[PBEsol + Boltzmann transport] CaNiIn4 [Cmcm] (remark: the same calculation in r2SCAN missed its lab check): phonon-limited electrical resistivity along a at 295 K = 9.25 μΩ cm, electrical resistivity due to phonon scattering at 295 K, current along b = 19.5 μΩ cm, ρ_c(295 K), phonon-limited = 14.2 μΩ cm, orientationally averaged phonon-limited resistivity at 295 K = 13.1 μΩ cm